## Nb3GaBa4O12 [#229]
r2SCAN results
stiffness matrix element C11: 280 GPa
stiffness matrix element C12: 122 GPa
stiffness matrix element C44: 98.7 GPa

## Ag3N3O6SC [#2]
r2SCAN results
stiffness matrix element C44: 9.5 GPa
stiffness matrix element C55: 4.6 GPa
stiffness matrix element C66: 9.5 GPa
stiffness matrix element C14: 3.3 GPa
stiffness matrix element C15: 0.2 GPa
stiffness matrix element C16: 1.4 GPa

## FeZnSi2O6 [#15]
r²SCAN+U results
stiffness matrix element C44: 65.5 GPa
stiffness matrix element C55: 48.8 GPa
stiffness matrix element C66: 59.5 GPa
stiffness matrix element C15: 21.9 GPa
stiffness matrix element C25: 19.6 GPa
stiffness matrix element C35: 30.3 GPa

## C20H28N6O6 [#2]
r²SCAN+rVV10 results
stiffness matrix element C45: -6.7 GPa
stiffness matrix element C46: 0.7 GPa
stiffness matrix element C56: -2.1 GPa

## Sn5CaSr2 [#63]
r2SCAN results
stiffness matrix element C44: 15.5 GPa
stiffness matrix element C55: 22.1 GPa
stiffness matrix element C66: 21.8 GPa

## ZnNb4C2P [#187]
r2SCAN results
stiffness matrix element C11: 358 GPa
stiffness matrix element C12: 101 GPa
stiffness matrix element C13: 120 GPa
stiffness matrix element C33: 293 GPa
stiffness matrix element C44: 135 GPa

## SnMnS3 [#62]
r²SCAN+rVV10 results
stiffness matrix element C44: 17.4 GPa
stiffness matrix element C55: 23.8 GPa
stiffness matrix element C66: 40.7 GPa

## NaZnSiO4H [#19]
r2SCAN results
stiffness matrix element C11: 128 GPa
stiffness matrix element C12: 42.2 GPa
stiffness matrix element C13: 46.4 GPa
stiffness matrix element C22: 120 GPa
stiffness matrix element C23: 55.4 GPa
stiffness matrix element C33: 120 GPa